Calculated properties

When Co8S9Cl60 (C2, no. 5) is calculated with r²SCAN, the formation energy is -0.47 eV/atom.
When RbTlBaCr2O8 (R3m, no. 160) is calculated with HSE06, the calculated bandgap energy is 3.92 eV.
When Pb2SnF6 (P2/c) is calculated with r²SCAN, the mean atomic volume is 17.0 Å3/atom.
When SbB2H6Br3 (Cm, no. 8) is calculated with r2SCAN+rVV10, the formation energy is -0.22 eV/atom.
We ran r²SCAN on beryllium monohydride (BeH) (C2/m, no. 12) and found that its formation energy is 0.13 eV/atom.
We ran r2SCAN+rVV10 on SrZnO2 (Pnma) and found that its mass density is 5.66 g/cm³ and its E_coh per atom is 4.71 eV/atom.
When Bi2Te2S (R3m, no. 160) is calculated with HSE06+D3, the formation energy is -0.29 eV/atom.
When Li3Au2Ga3 (P-4m2, no. 115) (wavelength: 633, thickness: 10) is calculated with GGA-PBEsol, the lowest plasma energy Ep over electric-field directions is 5.89 eV, the Ep,mid/Ep,max of the three principal plasma energies is 1, the spectral reflectance at 633 nm is 67 %, the −ε1/ε2 at 633 nm is 0.59, the lightness L* is 86 and the a* is -2.
We ran DD-r2SCANH with spin-orbit coupling on Sb2(AsO4)(PO4) (P21/m) and found that its calculated bandgap energy is 6.14 eV.
We ran r2SCAN+rVV10 on AgSbI4 (P2/c, no. 13) and found that its mass density is 5.45 g/cm³, its decomposition energy (negative if stable) is 22 meV per atom and its E_coh per atom is 2.28 eV/atom.
We ran r2SCAN+rVV10 on CsBaI3 (Cmcm, no. 63) and found that its formation energy is -1.94 eV/atom.
We ran r²SCAN on NaLiBeF4 (Pnma, no. 62) and found that its magnetization M is 0.00 Bohr magnetons per atom.
We ran GGA-PBEsol on ReTc (Pmma, no. 51) and found that its electron-phonon-coupling-weighted log-average phonon energy is 16.3 meV, its London magnetic penetration depth of the defect-free crystal is 34 nm, its ξ_clean is 62 nm, its Fermi-surface variation of the superconducting energy gap Δ is 53 % and its electron–phonon coupling constant times mean square phonon energy is 276 meV².
We ran HSE06 on BiGeAsO6 (P312, no. 149) and found that its formation energy is -1.42 eV/atom.
When K2SiSb2 (Ibam, no. 72) is calculated with r2SCAN+rVV10, the formation energy is -0.40 eV/atom.
We ran r2SCAN+rVV10 on PdIBr (Pc) and found that its mean atomic volume is 28.8 Å3/atom.